First-principles data

YNpSb2 (space group P4/mmm) / HISS (remark: doubtful: it includes the strain energy of another functional's geometry) / energy of mixing from NpSb and YSb in the Fm-3m structure: -218.7 meV/atom
Np3YSb4 (space group Pm-3m, No. 221) / PBEsol / energy of mixing from NpSb and YSb in the Fm-3m structure: 0.303 meV/atom / Poisson's ratio (Hill average): 0.320